DFT results

- CH2CH2OH/Ir(111) adsorption system: rev-vdW-DF2 minimum bond length from adsorbed-species carbon to surface iridium 2.13 Å, minimum bond length from adsorbed-species oxygen to surface iridium 2.22 Å, r(C–H) within the adsorbate 1.10 Å, carbon–carbon bond length in the adsorbate 1.51 Å, r(C–O) within the adsorbate 1.47 Å, r(O–H) within the adsorbate 0.98 Å